First-principles data

- In2Si2O7 (Fd-3m): r²SCAN magnetic moment 0.0 μB per atom
- Al3W4B4 (Immm): r2SCAN+rVV10 bulk modulus 242 GPa
- MgZn4InGaO8 (R3m), (01-12) surface: r²SCAN surface energy γ 1.4 J/m2
- RuRh3Be16Al4 (P-43m): r²SCAN phonon-limited resistivity at 300 K along the most conductive direction (r2SCAN) 15.88 uOhm cm, r2SCAN electrical resistivity anisotropy ratio (max/min) 1.00, phonon-limited resistivity at 77 K from the Ziman formula (r2SCAN) 0.71 uOhm cm, phonon-limited TCR at 300 K 0.535 % per K, Drude relaxation time at 300 K (r2SCAN) 32.6 fs, Drude plasma frequency calculated with r2SCAN 3.07 eV
- AlCaGeCl7 (P3): HSE theoretical bandgap energy 5.7 eV
- AlY3H (Pm-3m): r²SCAN cell volume per atom 22 A^3/atom
- Au2MgO4 (I4_1/amd): r²SCAN theoretical bandgap energy 1.6 eV
- LaCaNa3N (P3m1), spin-orbit: if heavy: r²SCAN electron-phonon resistivity at 300 K along the direction of highest conductivity 44.35 uOhm cm, electrical resistivity anisotropy ratio (max/min) 5.23, ρ_ph(77 K) from Ziman's formula (r2SCAN, with any SOC correction) 12.29 uOhm cm, temperature coefficient of the phonon-limited resistivity at 300 K (r2SCAN, with any spin-orbit correction) 0.352 % per K, r2SCAN Drude scattering time τ of electrons at 300 K, including any SOC correction 6.0 fs, bare plasma frequency from the r2SCAN functional, after any correction for spin-orbit effects 3.66 eV
- SnAu2CdS4 (P-42c), temperature: 300: Boltzmann equation in the hybrid HSE06 direction-averaged lattice thermal conductivity κ_lat at 300 K from the HSE06 phonon BTE 1.42 W/mK, lowest principal lattice thermal conductivity κ_lat at T = 300 K with the HSE06 hybrid functional 1.02 W/mK, HSE06 anisotropy ratio (max/min) of the lattice thermal conductivity at 300 K 1.6, mode-averaged phonon linewidth normalized by frequency at 300 K with the HSE06 hybrid functional 1.7 %, wave-like tunneling fraction of κ_L at 300 K from the Boltzmann transport equation with HSE06 7.54 %
- HfSc2N3 (Immm): r2SCAN, from the optical spectrum plasma frequency ω_p of the free electrons 5.73 eV
- InRh2Sc (100) surface (I4/mmm): r²SCAN work function φ 4.3 eV
- SnAu3KSi2Te6 (11-20) surface (R3): r2SCAN+rVV10 (remark: may be polar) surface energy γ 0.3 J/m2
- BiSnCs (C222_1): HSE theoretical E_g (direct) 1.62 eV, theoretical E_gap with SO coupling 1.42 eV
- Na2LaAgB2O6 (P2_1/c): HSE cell volume per atom 13 A^3/atom
- Nb4Ta2Ca3O12 (Pmc2_1): HSE phonon mean free path at 50% cumulative lattice thermal conductivity at 300 K (BTE, HSE06) 6.7 nm, HSE06-BTE ratio of four-phonon to total scattering for heat-conducting modes at T = 300 K 12.0 %
- In4Se (I4/m), (312) surface: r2SCAN+rVV10 work function φ 4.1 eV
- As2Se2S (P2_1/c): r2SCAN+rVV10 formation energy per atom -0.1 eV per atom
- ordered CdSn0.5Si0.5As2 (I-4): HSE theoretical E_g (direct) 0.92 eV
- CrTi2V2O8 (P1): r2SCAN+U with the gap of HSE06, with independent particles optical constant k of the film at 193 nm 1.04, thin-film refractive index (n) at λ = 193 nm 2.41
- KRbAs (0001) surface (R-3m): r²SCAN work function φ 1.6 eV
- YTe2S (Cmcm): r2SCAN+rVV10 cell volume per atom 27 A^3/atom
- In3KCl6 (100) surface (Pmc2_1): r2SCAN+rVV10 surface energy γ 0.1 J/m2
- LiScAl2 (P4/mmm): r2SCAN+rVV10 magnetic moment 0.0 μB per atom
- DyAlB4 (Cmmm): r²SCAN electron-phonon resistivity at 300 K along the direction of highest conductivity 6.28 uOhm cm, electrical resistivity anisotropy ratio (max/min) 3.20, phonon-limited resistivity at 77 K from the Ziman formula (r2SCAN) 0.65 uOhm cm, r2SCAN relative temperature coefficient of the electron-phonon resistivity, d(ln ρ)/dT, at 300 K 0.535 % per K, Drude relaxation time at 300 K (r2SCAN) 23.8 fs, Drude plasma frequency calculated with r2SCAN 4.32 eV
- Mg11NiO12 (P4/mmm), temperature: 300, grain: 20, mass of: Ni, mass: 24.3: Boltzmann equation in r2SCAN+U, with Ni's mass set to 24.3 (remark: without scattering by spins) b-axis κ_L at 300 K (r2SCAN+U, phonon BTE, one element's mass altered) 45.19 W/mK, lattice thermal conductivity along the c axis at 300 K (BTE, r2SCAN+U, one element's mass altered) 48.61 W/mK, average lattice thermal conductivity for a grain size of 20 nm at 300 K (BTE, r2SCAN+U, atomic mass of one element changed) 17.11 W/mK
- 2H-NbS2 (P63/mmc): optB86b-vdW magnetic moment 0.0 μB per atom
- TiTa14V3C9 (P3): r²SCAN bulk modulus 257 GPa
- Bi2Ba4O (I4mm): strained cells' stresses (r2SCAN+rVV10) P-wave modulus (AMSET input) 61 GPa
- Hf4CN3 (Pm-3m): r²SCAN transparency bandwidth above the lowest plasmon energy 0.00 eV, spectral width of the hyperbolic region 0.00 eV, chroma 35, CIE L* 92, red–green coordinate a* -10, b* value 34
- WAuCuTe4 (I222), temperature: 600, bands: hse06, doping: 19: Boltzmann transport with scattering in proportion to the density of states (r2SCAN's bands fitted to HSE06's, with spin-orbit coupling) Seebeck coefficient at 600 K and an electron concentration of 10¹⁹ cm⁻³ (scattering rate proportional to the DOS) -435 μV K⁻¹, Seebeck coefficient at 600 K and a hole concentration of 10¹⁹ cm⁻³ (scattering rate proportional to the DOS) 366 μV K⁻¹
- NiScHo (010) surface (Pnma), no spin: r²SCAN surface energy γ 1.3 J/m2
- beta-MnS (F-43m), (211) surface: r²SCAN surface energy γ 0.9 J/m2